DFT results

PET-OMat-S (machine-learned potential) predicts that ScB₂P₃ (Cmcm, #63) has a volume of 14.3 Å³/atom.
MACE-MPA-0 (machine-learned potential) gives wurtzite BeSe (P63mc) (-3% biaxial strain in the (0001) plane) a volume of 17.1 Å³/atom.
PBE gives VTaO₄ (Cmc2₁, #36) a volume of 12.2 Å³/atom.
GW (G₀W₀@PBE) predicts that Al₄Sb₃As (P-43m, #215) has a calculated smallest direct gap of 1.463 eV.
r2SCAN gives Au₃In₄Sn₂ (P-3m1, #164) (P-3m1 ordered phase, 67% dissimilar pairs) a volume of 24.2 Å³/atom.
PBE gives HfTiZr2O8 (I-42m) (+0.75% biaxial strain in the (110) plane) a volume of 11.3 Å³/atom.
PBEsol gives Hf₂RuNi (P4/mmm, #123) (under biaxial strain of -1% in the (001) plane) a volume of 15.9 Å³/atom.
PBEsol gives Ruddlesden-Popper Sr2ZrO4 (I4/mmm) (at 12 GPa) (remark: doubtful) a hole mass (harmonic mean over directions) of 1.261 m_e.
PBE predicts that rock-salt CsI (under biaxial strain of +3% in the (001) plane) has an energy relative to the unstrained cell of 6.107 meV/atom and a mean in-plane stress, positive in tension of 0.502 GPa.
MACE-MPA-0 (machine-learned potential) gives Y₂ScAlO₆ (I4/m, #87) a lowest optical phonon at the zone centre (negative if imaginary) of -208.4 cm⁻¹.
PBE+U predicts that Mn3Sn2O9 (Cc) has a formation energy of -1.68 eV/atom.
PBE+D3(BJ) predicts that Mo₂S₃Te (P3m1, #156) (+0.75% axial strain in the [0001] direction) has a lattice constant a of 3.229 Å, a lattice constant c of 12.55 Å, a density of 6.090 g/cm³, a mean distance to the nearest neighbour of 2.459 Å, a shortest distance from S to its first shell of neighbours of 2.397 Å and a longest distance from S to its first shell of neighbours of 2.420 Å.
MACE-MPA-0 (machine-learned potential) predicts that Ru₅Co₃Ni₂ (Cmmm, #65) has a shear modulus (Hill average) of 133.0 GPa and a Young's modulus (Hill average) of 341.0 GPa.
PBE0@PBE predicts that SnSi₂O₆ (C2, #5) (under biaxial strain of +0.8% in the (001) plane) has a calculated smallest direct gap of 6.202 eV.
MACE-MPA-0 (machine-learned potential) gives Ca2AuScO4 (P4/mmm) a bulk modulus of 103 GPa.
r2SCAN gives Al3B5As8 (Cm) (+2% biaxial strain in the (010) plane) a density of states within about 0.4 eV of the Fermi level of 0.100 states/eV per atom, an energy relative to the unstrained cell of 9.445 meV/atom and a mean in-plane stress, positive in tension of 4.051 GPa.